Calculated properties

| Compound | Symmetry | Functional | Remark | Result |
|---|---|---|---|---|
| AuAg3In | R3m | SevenNet-l3i5 (machine-learned potential) | - | min. optical phonon freq. at Γ (imag. as negative) 23.03 cm⁻¹ |
| ZrN | P63/mmc | GGA-PBEsol | without LO-TO splitting | ω_max(Γ) 642 cm⁻¹ |